Calculated properties

Compound, Space group, Case, Functional, Remark, Result
hexagonal F3 Np1, P6₃/m, -, HSEsol, -, net magnetization 1.0 μ_B/atom
Ag2B2S3Se, P1, P1 order with 40% unlike pairs, PET-OMat-S+D3(BJ) (machine-learned potential), -, volume 16 Å^3/atom
BiSc5Se6Te3, P3m1, -, TM, doubtful: it includes the strain energy of another functional's geometry, formation energy per atom -1.3 eV per atom
hexagonal Al1 Co3 Mo2, P6₃/mmc, -, r2SCAN, -, volume 12 Å^3/atom
cubic Cu7 Fe1, Fm3̄m, -, PBEsol+DMFT, -, maximum long-time d-shell magnetic moment in the paramagnetic phase 2.364 μ_B; instantaneous d-shell moment (maximum over sites) 2.570 μ_B
hexagonal Ca1 In1 Pb1, P6₃/mmc, pressurized to 2 GPa, LDA+SOC, -, volume 25 Å^3/atom
orthorhombic Ge2 Pd1 Pt1 V2, Pmc2₁, -, MACE-MPA-0 (machine-learned potential), not the ground state, incompressibility 165 GPa
tetragonal Mo1 Rh2 Ta1 Ti2, P4mm, -, r2SCAN, -, formation energy per atom -0.4 eV per atom
orthorhombic Li4 N2 Ni1, Immm, -, HSE06, not the ground state, computed band gap 2.2 eV
orthorhombic Cr1 Ti1 V2, Immm, -, r2SCAN, -, isotropic aggregate VS 3.045 km/s; Debye temperature from elastic constants 427.4 K
monoclinic Al2 Ti2 W1, C2/m, -2.4% biaxial strain parallel to (001), HSE06, -, computed band gap 0.0 eV
RbBrF, I4/mmm, -, TM, -, conduction-band effective mass 1.06 m_e
orthorhombic Nb1 Rh5, Cmmm, -, MACE-MPA-0 (machine-learned potential), -, volume 15 Å^3/atom
tetragonal F4 O2 Rb2 Te1, I4/m, -, HLE16, -, ε∞ (isotropic average) 1.858; reflectance at 589 nm 3.561 %; RI at 589 nm 1.465; imaginary part of the refractive index at 589 nm 0.000; RI at 193 nm 0.802; imaginary part of the refractive index at 193 nm 0.677
triclinic Fe4 S1 Sb4 Se3, P1, -, HSE06, -, computed band gap 1.2 eV
SnGeO4, Cm, -, LAK, -, conduction-band effective mass 0.24 m_e
CaIrNi, Imma, -, r2SCAN+rVV10, -, formation energy per atom -0.4 eV per atom
orthorhombic Al1 Ir1 O4, Cmmm, -, HSE06, -, average DOS within approximately ±0.4 eV of the Fermi level 0.286 states/eV per atom
cubic Xe, Im3̄m, -, TASK, -, conduction-band effective mass 0.47 m_e
rhombohedral Ag1 As1 K1 Li1, R3m, -, MACE-MPA-0 (machine-learned potential), -, lowest ω_opt(Γ) (< 0 if imaginary) 55.24 cm-1
MnNiZn6, Fm-3m, -, MACE-MPA-0 (machine-learned potential), not the ground state, lowest ω_opt(Γ) (< 0 if imaginary) 95.35 cm-1
orthorhombic Ge2 H6 O2 S1, Cmcm, uniaxial [010] strain of -2.25%, evGW0@r2SCAN, -, computed minimum direct band gap 5.690 eV
TiPtGe, P-43m, -, WC, doubtful: it includes the strain energy of another functional's geometry, formation energy per atom -0.6 eV per atom
α-cristobalite SiO2, P41212, +3% shear strain between [001] and [110], PBEsol, -, reciprocal of the direction-averaged inverse hole effective mass 1.797 m_e; ΔE vs. the undeformed cell 2.987 meV/atom; shear stress 2.131 GPa